VMoTa2C4 (R-3m, rhombohedral) (+1.5% biaxial strain in the (0001) plane, other dimensions held) was studied in r2SCAN meta-GGA, where its density of states within about 0.2 eV of the Fermi energy equals 0.346 states/eV per atom.
Within PBE+D3(BJ), ordered Sn0.5Ge0.5 (R3m, rhombohedral) is found to have a density of states within about 0.2 eV of the Fermi energy of 0.152 states/eV per atom.
PbInRh2La (I4mm, tetragonal) was studied in DFT (PBE), where its density of states within about 0.2 eV of the Fermi energy equals 0.592 states/eV per atom.
B2 ZnAu was studied in SCAN, where its density of states within about 0.2 eV of the Fermi energy equals 0.224 states/eV per atom and its mean Fermi speed equals 15.76 10⁵ m/s.
TaMoS4 (P-6m2) (+2% biaxial strain in the (0001) plane) was studied in LDA (VWN), where its density of states within about 0.2 eV of the Fermi energy equals 0.406 states/eV per atom.
Within LDA+SOC, Cu2La (P6/mmm, hexagonal) (at 3 GPa) is found to have a density of states within about 0.2 eV of the Fermi energy of 0.602 states/eV per atom and a mean Fermi speed of 5.347 10⁵ m/s.
Within r2SCAN meta-GGA, PdPt3Ir2Si3 (Amm2, orthorhombic) is found to have a density of states within about 0.2 eV of the Fermi energy of 0.393 states/eV per atom.
Zn3Ag3Ge2 (Pmm2, orthorhombic) was studied in r2SCAN+D3(BJ)-ATM, where its density of states within about 0.2 eV of the Fermi energy equals 0.298 states/eV per atom.
Within r2SCAN meta-GGA, Ga2Pt3Sb2 (C2/m, monoclinic) is found to have a density of states within about 0.2 eV of the Fermi energy of 0.326 states/eV per atom.
Within DFT-LDA, InAlGa2N2As2 (P3m1, trigonal) is found to have a density of states within about 0.2 eV of the Fermi energy of 0.193 states/eV per atom.
Within r2SCAN meta-GGA, WCo3PtNi3 (P-4m2) is found to have a density of states within about 0.2 eV of the Fermi energy of 0.776 states/eV per atom, a spin polarisation in the vicinity of the Fermi level of -46.23 % and a maximum local spin moment of 1.475 μ_B.
ScFe5 (P6/mmm) was studied in DFT (PBEsol), where its density of states within about 0.2 eV of the Fermi energy equals 0.901 states/eV per atom, its spin polarisation in the vicinity of the Fermi level equals 11.49 % and its maximum local spin moment equals 1.988 μ_B.
NbTiBa2O6 (P4/mmm, tetragonal) (-2% biaxial strain in the (001) plane) was studied in DFT-LDA, where its density of states within about 0.2 eV of the Fermi energy equals 0.199 states/eV per atom, its elastic strain energy equals 14.30 meV/atom and its average in-plane stress (tensile positive) equals -9.385 GPa.
TaScLi2S4 (P2/m, monoclinic) (-3% uniaxial strain along [010]) was studied in DFT (PBE), where its density of states within about 0.2 eV of the Fermi energy equals 0.324 states/eV per atom, its elastic strain energy equals 6.819 meV/atom and its applied uniaxial stress (σ > 0 for tension) equals -4.341 GPa.
Within DFT (PBEsol), NiPtCo3Fe5 (Amm2, orthorhombic) is found to have a density of states within about 0.2 eV of the Fermi energy of 1.046 states/eV per atom, a spin polarisation in the vicinity of the Fermi level of -36.13 % and a maximum local spin moment of 2.625 μ_B.
Within r2SCAN meta-GGA, SnCd2Se2Te (P3m1, trigonal) (at 6 GPa) is found to have a density of states within about 0.2 eV of the Fermi energy of 0.120 states/eV per atom.
Within vdW-DF-C09, a two-dimensional structure of VWSe4 is found to have a density of states within about 0.2 eV of the Fermi energy of 0.491 states/eV per atom, a spin polarisation in the vicinity of the Fermi level of -14.98 % and a maximum local spin moment of 0.672 μ_B.
Within WC, VNbN2 (P3m1, trigonal) (+1% biaxial strain in the (0001) plane, other dimensions held) is found to have a density of states within about 0.2 eV of the Fermi energy of 0.408 states/eV per atom.
Within rSCAN, ordered Hf0.5Zr0.5N (P-6m2, hexagonal) (-2% biaxial strain in the (0001) plane) is found to have a density of states within about 0.2 eV of the Fermi energy of 0.271 states/eV per atom.
bcc Ir was studied in DFT-LDA, where its density of states within about 0.2 eV of the Fermi energy equals 2.506 states/eV per atom, its mean Fermi speed equals 2.881 10⁵ m/s and its maximum local spin moment equals 0.002 μ_B.
CuS (P42/mmc, tetragonal) (-0.8% uniaxial strain along [100]) was studied in DFT (PBEsol), where its density of states within about 0.2 eV of the Fermi energy equals 0.380 states/eV per atom, its mean Fermi speed equals 6.385 10⁵ m/s and its elastic strain energy equals 0.529 meV/atom.
AlCu3 (P63/mmc, hexagonal) was studied in DFT-LDA, where its density of states within about 0.2 eV of the Fermi energy equals 0.297 states/eV per atom.
Within rev-vdW-DF2, Zn3CdO4 (Cm) (on the lattice of Zn3GeO4) is found to have a density of states within about 0.2 eV of the Fermi energy of 0.103 states/eV per atom.
Within r2SCAN meta-GGA, Cr2Ga (I4/mmm) is found to have a density of states within about 0.2 eV of the Fermi energy of 0.772 states/eV per atom and a mean Fermi speed of 3.061 10⁵ m/s.
HfPtSe2Te2 (Pm) was studied in r2SCAN+rVV10, where its density of states within about 0.2 eV of the Fermi energy equals 0.201 states/eV per atom.
Within optB88-vdW, Ti2TaHfSi4 (Pmmm, orthorhombic) (at 12 GPa) is found to have a density of states within about 0.2 eV of the Fermi energy of 0.498 states/eV per atom.
Cu2Co (I4/mmm, tetragonal) was studied in DFT (PBE), where its density of states within about 0.2 eV of the Fermi energy equals 0.773 states/eV per atom, its mean Fermi speed equals 3.722 10⁵ m/s, its spin polarisation in the vicinity of the Fermi level equals -61.27 % and its maximum local spin moment equals 1.603 μ_B.
NiAs-type MoN (+1.5% biaxial strain in the (0001) plane) was studied in DFT (PBE), where its density of states within about 0.2 eV of the Fermi energy equals 0.494 states/eV per atom, its mean Fermi speed equals 6.662 10⁵ m/s, its elastic strain energy equals 8.939 meV/atom and its average in-plane stress (tensile positive) equals 9.137 GPa.
CdAgLi2 (F-43m, cubic) was studied in DFT (PBEsol), where its density of states within about 0.2 eV of the Fermi energy equals 0.363 states/eV per atom, its mean Fermi speed equals 9.292 10⁵ m/s, its polycrystalline shear modulus in the Voigt-Reuss-Hill approximation equals 13.33 GPa, its Hill-averaged Young's modulus equals 36.69 GPa, its elastic tensor component C11 equals 52.86 GPa and its elastic tensor component C12 equals 47.67 GPa.
Within r2SCAN meta-GGA, HfPtSi4 (Amm2) (on the lattice of TiPtSi4) is found to have a density of states within about 0.2 eV of the Fermi energy of 0.403 states/eV per atom.
Within WC, Zn4P2S (P4/mmm, tetragonal) (on the lattice of Zn4As2S) (remark: doubtful) is found to have a density of states within about 0.2 eV of the Fermi energy of 0.332 states/eV per atom.
MoHg2O4 (I4/mmm, tetragonal) was studied in WC, where its density of states within about 0.2 eV of the Fermi energy equals 0.397 states/eV per atom.